{"compound": "second transition state (TS2) of Zn–Te bond oxidation by H2O2 in water, Zn(OH)(H2O)2–TeH ZnTe model cluster", "system": "3 further explicit waters, etchant at 1 mol/L, multistep oxidation; at this point: Te-O forms, Zn-Te breaks, O-O breaks and H transfer", "method": "B3LYP-D4/C-PCM", "Zn-Te distance (bond to the leaving group) [Å]": 2.746, "magnitude of the imaginary frequency [cm-1]": 477}